1. one Sb atom on a free-standing octahedral (1T) ZrS2 monolayer missing one S atom from its upper face, relaxed adsorption geometry, approach from above: r2SCAN+rVV10 QTAIM charge of Sb -0.60 e, μ_Sb (Hirshfeld) 0.51 μB, total magnetic moment 1 μB, minimum Sb–Zr separation 2.98 Å
2. hexagonal In2Bi in P6_3/mmc, no. 194, geometry optimized at the r²SCAN level: HSE06 + Boltzmann transport with a constant relaxation time (remark: the same calculation in r2SCAN missed its lab check on Hall coefficients for a constant mean free path; without dispersion, so weakly bound layers or chains may lie too far apart; a component's sign depends on the scattering that is assumed) low-field Hall coefficient R_0 for H ∥ a at T = 295 K -3.42 ×10⁻¹⁰ m³/C, weak-field ordinary Hall constant at 295 K for a c-axis field (positive if hole-like) 0.676 ×10⁻¹⁰ m³/C, low-field ordinary Hall constant at 295 K, averaged over field directions (positive if hole-like) -2.06 ×10⁻¹⁰ m³/C